Computed values

Within DD-r2SCAN, a nearest-neighbor Be$_{\mathrm{Al}}$–H$_{\mathrm{i}}$ pair in wurtzite AlN (spin-polarized, total moment 1 μB at charge state -1 and 0 μB at charge state -2) (remark: one charge is never the lowest (negative U); the pair isn't bound at some charges; such values missed their lab check) is found to have a vertical PL energy, conduction band electron captured by the defect at q = -1 of 1.49 eV, a vertical photoionisation energy for electron release from charge state -2 of 4.55 eV, a vertical emission energy for recombination of a valence band hole with the defect in charge state -2 of 2.09 eV and an optical ionization energy (vertical) for hole detrapping from charge -1 of 5.15 eV.

Within DD-r2SCAN, a nearest-neighbor B$_{\mathrm{Si}}$–C$_{\mathrm{i}}$ pair in Si-I (spin-polarized, total moment 0 μB at charge state +1 and 1 μB at charge state 0) (remark: such values missed their lab check) is found to have a vertical PL energy, conduction band electron captured by the defect at q = +1 of 0.15 eV and an optical ionization energy (vertical) for hole detrapping from charge +1 of 1.00 eV.

Within DD-r2SCAN, a nearest-neighbor Ti$_{\mathrm{Hf}}$–V$_{\mathrm{O}}$ pair in monoclinic HfO$_2$ (P2$_1$/c) (O sublattice position coordinated by 3 Hf atoms, mean separation 2.08 Å, total spin magnetization 1 μB (charge state +1), 2 μB (charge state 0)) (remark: the host also self-traps holes; such values missed their lab check) is found to have a vertical emission energy for recombination of a valence band hole with the defect in charge state 0 of 3.49 eV and an optical ionization energy (vertical) for hole detrapping from charge +1 of 5.68 eV.

Within HSE, a nearest-neighbor C$_{\mathrm{N}}$–V$_{\mathrm{N}}$ pair in beta-Si$_3$N$_4$ (3-fold Si-coordinated N site (mean distance 1.73 Å) and 3-fold Si-coordinated N site (mean distance 1.74 Å), total magnetic moment 1 μB for q = -1 and 0 μB for q = -2, metastable configuration for q = -2) (remark: the pair isn't bound at some charges; such energies were too low in their lab check) is found to have a vertical PL energy, conduction band electron captured by the defect at q = -1 of 0.83 eV, a vertical photoionisation energy for electron release from charge state -2 of 2.98 eV, a vertical emission energy for recombination of a valence band hole with the defect in charge state -2 of 2.79 eV and an optical ionization energy (vertical) for hole detrapping from charge -1 of 4.94 eV.

Within HSE, a nearest-neighbor Si$_{\mathrm{C}}$–V$_{\mathrm{C}}$ pair in cubic diamond (C) (spin-polarized, total moment 2 μB at charge state 0 and 1 μB at charge state -1) (remark: such energies were too low in their lab check) is found to have a vertical PL energy, conduction band electron captured by the defect at q = 0 of 3.73 eV, a vertical photoionisation energy for electron release from charge state -1 of 3.95 eV, a vertical emission energy for recombination of a valence band hole with the defect in charge state -1 of 1.34 eV and an optical ionization energy (vertical) for hole detrapping from charge 0 of 1.57 eV.

Within HSE, a nearest-neighbor N$_{\mathrm{O}}$–V$_{\mathrm{O}}$ pair in alpha-Al$_2$O$_3$ (R$\bar{3}$c) (net spin moment: 1 μB for charge +2, 0 μB for charge +1, metastable defect configuration for charge +2) (remark: such energies were too low in their lab check) is found to have a vertical PL energy, conduction band electron captured by the defect at q = +2 of 4.88 eV, a vertical photoionisation energy for electron release from charge state +1 of 7.89 eV, a vertical emission energy for recombination of a valence band hole with the defect in charge state +1 of 0.22 eV and an optical ionization energy (vertical) for hole detrapping from charge +2 of 3.23 eV.

A nearest-neighbor Li$_{\mathrm{Ga}}$–Be$_{\mathrm{i}}$ pair in wurtzite GaN (spin-polarized, total moment 1 μB at charge state +1 and 0 μB at charge state 0) was studied in DD-r2SCAN (remark: it has rearranged away from the named sites; the same atoms are lower as another defect; such values missed their lab check), where its vertical PL energy, conduction band electron captured by the defect at q = +1 equals 2.44 eV and its optical ionization energy (vertical) for hole detrapping from charge +1 equals 1.25 eV.

Within r²SCAN, the point defect Cd$_{\mathrm{Zr}}$ in m-ZrO$_2$ (spin-polarized, total moment 1 μB at charge state +1 and 0 μB at charge state 0) (remark: the same atoms are lower as another defect; such energies were too low in their lab check) is found to have a vertical PL energy, conduction band electron captured by the defect at q = +1 of 3.08 eV.